Computed values

Within HSE06 on r2SCAN+rVV10 geometries, an M-phase (P21/c) ZrO2 (-111) film with 3 layers of metal ions and vacuum on both sides (with 4 × (O replaced by 2 F) on each face per 44 Å² cell) (remark: not checked against measurements; the k-mesh can miss a band edge) is found to have an electron affinity (from the bulk band edge, mean of both faces) of 5.35 eV.